formula; symmetry; case; functional; remark; result
Hf3TaBi2As2; P3m1; -; MS0; -; D(E) averaged from about 0.2 eV below to about 0.2 eV above E_F 0.350 states/eV per atom
Y3Pd2In3; P-62m; (0001) in-plane biaxial strain of -2.4%; r²SCAN+D3(BJ); doubtful; "D(E) averaged from about 0.2 eV below to about 0.2 eV above E_F 0.636 states/eV per atom; strain energy per atom 10.38 meV per atom"
AlBiS; Cmc21; (001) in-plane biaxial strain of -1%; SOGGA; -; "D(E) averaged from about 0.2 eV below to about 0.2 eV above E_F 0.122 states/eV per atom; ⟨σ_∥⟩ (tension positive) -0.958 GPa"
AlCu7; P-6m2; -; OFR2; -; D(E) averaged from about 0.2 eV below to about 0.2 eV above E_F 0.261 states/eV per atom
TiNi6Al; Pmm2; -; r²SCAN; -; D(E) averaged from about 0.2 eV below to about 0.2 eV above E_F 0.783 states/eV per atom
NaIn2LaP2; P-3m1; with the lattice vectors of NaLi2LaP2; r²SCAN; -; D(E) averaged from about 0.2 eV below to about 0.2 eV above E_F 0.353 states/eV per atom
La2Ir3CuGa4; P-4m2; (110) in-plane biaxial strain of +1%; r²SCAN+SOC; -; D(E) averaged from about 0.2 eV below to about 0.2 eV above E_F 0.671 states/eV per atom
CoPdSi; P4/nmm; -; r²SCAN; -; D(E) averaged from about 0.2 eV below to about 0.2 eV above E_F 0.681 states/eV per atom
LuNiP2; P4/nmm; -; HSE06; -; D(E) averaged from about 0.2 eV below to about 0.2 eV above E_F 0.393 states/eV per atom
Mo2Ga2C; P63/mmc; -; BEEF-vdW; -; D(E) averaged from about 0.2 eV below to about 0.2 eV above E_F 0.429 states/eV per atom
Li5Si; P-62m; -; LDA; -; D(E) averaged from about 0.2 eV below to about 0.2 eV above E_F 0.316 states/eV per atom
MoB; I41/amd; uniaxial [001] strain of +1%; r²SCAN; -; "D(E) averaged from about 0.2 eV below to about 0.2 eV above E_F 0.316 states/eV per atom; strain energy per atom 1.485 meV per atom; uniaxial stress (+ tensile, − compressive) 4.756 GPa"
LiY2Cu2; P4/mbm; at 2 GPa; AM05; doubtful; D(E) averaged from about 0.2 eV below to about 0.2 eV above E_F 0.829 states/eV per atom
BaNiCu2; R3m; (0001) in-plane biaxial strain of -2%; LDA; -; "D(E) averaged from about 0.2 eV below to about 0.2 eV above E_F 0.567 states/eV per atom; average v_F 4.718 10⁵ m/s"
Pt5SnSb; P4/mmm; -; OFR2; -; D(E) averaged from about 0.2 eV below to about 0.2 eV above E_F 0.425 states/eV per atom
CaAg2Ge2; I4/mmm; -; PBEsol; -; D(E) averaged from about 0.2 eV below to about 0.2 eV above E_F 0.292 states/eV per atom
Ti4RuRh; P4/mmm; -; AM05; -; D(E) averaged from about 0.2 eV below to about 0.2 eV above E_F 0.760 states/eV per atom
Ti2GeN; P63/mmc; +4.5% shear, axes [0001] and [1-100]; PBEsol; -; "D(E) averaged from about 0.2 eV below to about 0.2 eV above E_F 0.517 states/eV per atom; strain energy per atom 10.38 meV per atom; shear stress σ_s 5.982 GPa"
Mg4ZnTe5; R-3m; -; N12; -; D(E) averaged from about 0.2 eV below to about 0.2 eV above E_F 0.195 states/eV per atom
V2ReS6; Cm; uniaxial [010] strain of +1.5%; HSE06+D3(BJ); -; D(E) averaged from about 0.2 eV below to about 0.2 eV above E_F 0.320 states/eV per atom
TiZrTaSe6; P3m1; (0001) in-plane biaxial strain of +1.5%; rVV10; -; "D(E) averaged from about 0.2 eV below to about 0.2 eV above E_F 0.444 states/eV per atom; strain energy per atom 4.049 meV per atom; ⟨σ_∥⟩ (tension positive) 1.736 GPa"
Ti4InSiC2; P-6m2; -; HSE06; -; "D(E) averaged from about 0.2 eV below to about 0.2 eV above E_F 0.287 states/eV per atom; Hill-averaged shear modulus G_H 123.0 GPa; modulus of elasticity (Hill average) 294.0 GPa; elastic modulus C11 330.5 GPa; elastic modulus C12 82.30 GPa; elastic modulus C13 77.26 GPa"
Ti5WRu4; P4/mmm; -; vdW-DF3-opt1; -; D(E) averaged from about 0.2 eV below to about 0.2 eV above E_F 0.482 states/eV per atom
AuRh7; Fm-3m; -; SCAN; -; D(E) averaged from about 0.2 eV below to about 0.2 eV above E_F 1.570 states/eV per atom
LuB2C2; P4/mbm; -; r²SCAN; -; D(E) averaged from about 0.2 eV below to about 0.2 eV above E_F 0.159 states/eV per atom
AlAg3; Pm-3m; -; WC; -; "D(E) averaged from about 0.2 eV below to about 0.2 eV above E_F 0.296 states/eV per atom; average v_F 11.95 10⁵ m/s"
CrZn; P4/nmm; on the lattice of CrAl; SCAN+rVV10; -; "D(E) averaged from about 0.2 eV below to about 0.2 eV above E_F 0.637 states/eV per atom; average v_F 2.945 10⁵ m/s"
ZrTi2MoZn2; Cmmm; -3% uniaxial strain along [001]; HSE12s; -; "D(E) averaged from about 0.2 eV below to about 0.2 eV above E_F 0.678 states/eV per atom; strain energy per atom 5.977 meV per atom; uniaxial stress (+ tensile, − compressive) -4.075 GPa"
Hf2Ir2Co2GaAl; P-4m2; -2.4% biaxial strain in the (001) plane; PBEsol; -; "D(E) averaged from about 0.2 eV below to about 0.2 eV above E_F 0.576 states/eV per atom; near-E_F spin polarization 14.98 %; maximum local spin moment 0.267 μ_B; strain energy per atom 8.665 meV per atom; ⟨σ_∥⟩ (tension positive) 1.705 GPa"
RuCo2CuAl4; I4/mmm; (001) in-plane biaxial strain of -0.75%; PBEsol; -; "D(E) averaged from about 0.2 eV below to about 0.2 eV above E_F 0.332 states/eV per atom; strain energy per atom 0.963 meV per atom; ⟨σ_∥⟩ (tension positive) -1.778 GPa"
Pt3Pd5; I-4m2; -; PBEsol; -; D(E) averaged from about 0.2 eV below to about 0.2 eV above E_F 1.845 states/eV per atom
Ta3Nb2C5; Immm; under biaxial strain of +2.25% in the (010) plane, other dimensions fixed; HSE06; -; D(E) averaged from about 0.2 eV below to about 0.2 eV above E_F 0.299 states/eV per atom